Compound & Case & Functional & Remark & Formation energy of the defect with charge q = +1 [eV] & Formation energy of the defect with charge q = 0 [eV] \\
\hline
near-interface H interstitial at Al2SiO5 on GaN(0001) & 2.8 Å into a-Al2SiO5 from interface 2, N-face GaN(000-1)/a-Al2SiO5, bonded to 1 O for q = +1, to 1 Al for q = -1, EF = VBM of GaN, relative to H2 molecules & HISS & one site in one model; not checked against measurements & -2.88 & 2.34 \\